Calculations on the (11-20) surface of CdZnSeTe (R3m) (12.7 Å film) with PET-OMat-S (machine-learned potential) yield a γ_surf of 0.10 J/m2.

With PBEsol, we obtain for the (10-10) surface of wurtzite InN (P63mc) (12.3 Å film) a calculated minimum direct band gap of 0.220 eV. When bulk InN (P63mc) is measured, the band gap is 0.69 eV.

With PBE+D4, we obtain for a sheet of InGaS2 (R3m) (2 layers) (remark: doubtful) a valence band maximum below the vacuum level of 6.31 eV.

Calculations on the (10-10) rubidium hexafluorostannate surface (P-3m1) (slab thickness = 5.4 Å) with PBEsol yield a conduction band minimum below the vacuum level of 1.73 eV.

With r2SCAN+rVV10, we obtain for Sn_In in ordered In0.5Ga0.5AlO3 (Cm) (substituted fraction x = 1/4) a calculated largest spacing between adjacent energy levels near the Fermi level of 3.117 eV and a calculated highest occupied to lowest unoccupied eigenvalue gap of 0.000 eV.

Calculations on the (0001) hexagonal sodium bismuthide surface (P63/mmc) (slab thickness = 4.8 Å) with PBE yield a conduction band minimum below the vacuum level of 2.56 eV.

With r2SCAN, we obtain for the (010) ordered W0.6Mo0.4Si2 surface (Fmmm) (slab thickness = 7.8 Å) (remark: doubtful) a density of states within about 0.2 eV of the Fermi energy of 0.459 states/eV per atom.

With PET-OMat-S (machine-learned potential), we obtain for PtCu4 (R-3m) a C44 of 49.78 GPa.

With RPBE, we obtain for Sn_Si[0] (next to 4 Si) in ordered Si0.5Ge0.125Sn0.375 (R3m) (vs. pure elements, 32 atoms/cell) (remark: doubtful: it includes the strain energy of another functional's geometry) a ΔE_f of 0.39 eV.

With PBE, we obtain for Au_Ni in nickel oxide (R-3m) (biaxial ε_∥ = -3% on (0001), doping level 1/14) a total spin magnetic moment of the cell of 1.001 Bohr magnetons and a max. atomic spin moment m_s of 1.340 Bohr magnetons.

With PBEsol, we obtain for a (11-20)-oriented surface of moncheite (platinum ditelluride) (slab thickness = 4.1 Å) a mean nearest-neighbour distance of 2.548 Å, a slab thickness d between the centres of the outermost atoms of 1.832 Å and a shortest interatomic contact of 2.548 Å.

With r2SCAN, we obtain for the (110) LiMg2Pt surface (Fm-3m) (slab thickness = 9.0 Å) a density of states within about 0.2 eV of the Fermi energy of 0.401 states/eV per atom.